First-principles data

Q: What does HSE06 give for Be on Zn's site in MgZnSe2 (P-4m2) (an ordered alloy)?
A: The single stable charge state of the dopant is 0.00 e.

Q: What does r2SCAN+rVV10//rev-vdW-DF2 give for the reaction Mo(CH3NCH2)(N(CH3)2)3* → Mo(N(CH3)2)3* + CH3NCH2* on Si-terminated Mo5Si3(110) (remark: this method puts whole depositions too far uphill)?
A: The energy of reaction with all species adsorbed separately is -1.44 eV.

Q: What does ωB97X-D3(BJ) give for the gas-phase formation of RhCl2F4 and HF from RhClF5 and HCl by protonolysis?
A: The entropy change from the separated reactants to the quartet transition state at 298 K and 1 bar is -121.5 J/(mol K) and the zero-point part of the activation enthalpy, quartet route, from infinitely separated reactants is 9.2 kJ mol⁻¹.

Task: estimate the HSE06 on r2SCAN geometries result for Si3Ge:Cd (P-4m2, [Cd] = 7.5×10²⁰ cm⁻³, 2.08% of Si sites) (ordered alloy, charge-neutral dopants repeated periodically, Si_2Ge_2-coordinated site, cell at the pristine-host r2SCAN lattice, site symmetry mm2 (C2v), spin-orbit omitted) (remark: not checked against measurements).
Answer: calculated bandgap of the undoped material 0.908 eV

Q: What does ωB97X-D3(BJ) give for gaseous P(iPr)3 (name: triisopropylphosphine)?
A: The zero-point energy is 7.797 eV.

Task: estimate the r2SCAN-D4/SMD//B3LYP-D4 result for the aqueous cleavage of the B-N bond of B(NH2)2-NHB(NH2)2 (a cluster model of boron nitride) by water (helped by H3PO4) (3 further explicit waters, etchant at 1 mol/L, an alternative to the lowest path found, associative path) (remark: this method missed its lab check).
Answer: overall free-energy barrier ΔG‡ (25 °C, largest climb from the reactants or any earlier minimum) 58.6 kJ mol⁻¹

Task: estimate the r2SCAN+rVV10 result for a Sr-on-Mo substitution in 3R-moly disulfide (remark: this charge state isn't settled).
Answer: Bader charge on Sr for defect charge state q = 0 1.32 e and Bader charge on Sr for defect charge state q = -3 1.25 e

Q: What does HISS give for the Zr-S pair (Zr_Si–S_O) in quartz (silicon(IV) oxide) (P3221, no. 154) (spin-polarized, total moment 0 μB at charge state +2 and 1 μB at charge state +1, not the lowest-energy structure but a metastable one at charge state +2) (remark: it has rearranged away from the named sites; this method missed its lab check)?
A: The (+2/+1) charge transition level above the VBM is 1.45 eV and the (+2/+1) charge transition level below the CBM is 7.53 eV.